Calculated properties

CsCl-type BaS was studied in PET-OMAD-S (machine-learned potential), where its E_form equals -1.94 eV atom⁻¹. Experiment gives BaS (Fm-3m) a formation enthalpy of -460 kJ/mol (298 K).
Within DFT-PBEsol, NaCl-type ZrAs is found to have an E_form of -1.15 eV atom⁻¹.
Within optB86b-vdW, GaCuSTe (Amm2) (remark: doubtful: it includes the strain energy of another functional's geometry) is found to have an E_form of -0.34 eV atom⁻¹.
Ti6HfC7 (R-3m) was studied in DFT-PBE, where its E_form equals -0.88 eV atom⁻¹.
Within SevenNet-0 (machine-learned potential), β-Ge3N4 (P63/m) is found to have an E_form of -0.12 eV atom⁻¹. Experimentally, Ge3N4 (phase not stated) has a formation enthalpy of -65.3 kJ/mol (298 K).
BiLiO3 (R-3) was studied in MACE-MPA-0 (machine-learned potential), where its E_form equals -1.34 eV atom⁻¹.
Within MS2, delta′-NbN (P63/mmc) (input structure in space group P63/mmc) (remark: doubtful: it includes the strain energy of another functional's geometry) is found to have an E_form of -1.24 eV atom⁻¹. Experiment gives NbN (ε, hexagonal, P63/mmc) a formation enthalpy of -234 kJ/mol, or -1.21 eV/atom.
SnO2 (P3221) was studied in DFT-r2SCAN, where its E_form equals -1.47 eV atom⁻¹. In the lab, SnO2 (tetragonal, P42/mnm) shows a formation enthalpy of -580.7 kJ/mol (298 K).
TaNb4N5 (Amm2) was studied in PET-OMat-S (machine-learned potential), where its E_form equals -1.16 eV atom⁻¹.
RuMnVTi (P4mm) was studied in PET-OMat-S (machine-learned potential), where its E_form equals -0.44 eV atom⁻¹.
Pt5Th (P6/mmm) was studied in DFT-r2SCAN (remark: doubtful: it includes the strain energy of another functional's geometry), where its E_form equals -0.86 eV atom⁻¹.
Within DFT-PBE, AlGa2N3 (P3m1) (P3m1 configuration, 33% heteroatomic pairs) (remark: doubtful: it includes the strain energy of another functional's geometry) is found to have an E_form of -0.76 eV atom⁻¹.
Within r2SCAN+rVV10, FeZnC2O6 (R-3) is found to have an E_form of -1.54 eV atom⁻¹.
Within MACE-MPA-0 (machine-learned potential), Ge6O (P-31m) (remark: doubtful: it includes the strain energy of another functional's geometry) is found to have an E_form of 0.14 eV atom⁻¹.
Within MACE-MPA-0 (machine-learned potential), MgIn2N2 (R-3m) is found to have an E_form of -0.20 eV atom⁻¹.
SnZr4Hf3 (Pmm2) was studied in r2SCAN+rVV10 (remark: doubtful: it includes the strain energy of another functional's geometry), where its E_form equals -0.12 eV atom⁻¹.